Calculated properties

We ran r2SCAN on H_i near the a-HfO₂/a-In₂O₃ interface (4.9 Å inside a-In₂O₃ from interface 1, coordinated by 1 O (q = +1) or 1 In (q = -1)) (remark: one site in one model; one charge is only metastable; the same calculation in HSE06 missed its lab check) and found that its (+1/-1) charge transition level above the a-In₂O₃ VBM is 3.04 eV.